DFT results

We ran LDA on a free-standing 2D crystal of PbAt2 (bilayer, 180° twist, At on top of At) and found that its theoretical E_gap is 1.73 eV.